According to rev-vdW-DF2//r2SCAN+rVV10, the etch step HCl(g) → Cl (on 1 Al) + H (on 1 O), with the surface's O-Al and O-Al parted (HCl splitting its H-Cl bond, starting over Al and O) on amorphous Al2O3 surface with 7.2 fluorine atoms per square nanometer (1.11 nm² cell) (remark: not checked against measurements; one patch of a glass that a learned potential made; other bonds change too; the surface is metastable, as it has a lower form) has an energy of the same dissociation from the separated reactants to its lowest product found, which may be bonded otherwise than in the equation of -1.36 eV.